DFT results

Si(100)-(2×1), with one H on each dimer atom, then modified (added HF: 0.8 per nm²), recoil ejection of SiHF from the surface, kick along the outward normal to the group SiHF as a whole, which has 2 Si-Si bonds to the surface and whose Si lies 1.34 Å below the highest atom, 1.18 nm² cell at 0 K, one trajectory after a recoil of 6.135 eV by r²SCAN molecular dynamics => peak restoring force F_max on SiHF 3.58 eV/Å, vertical displacement of SiHF at maximum force 1.07 Å, emission angle θ with respect to the surface normal as the SiHF comes clear 6 deg, parallel kinetic energy E_∥ of SiHF on clearing the surface 0.00 eV, rotation-vibration kinetic energy of the SiHF fragment as it breaks free of the surface 0.20 eV, slab KE as the SiHF fragment clears the surface 0.72 eV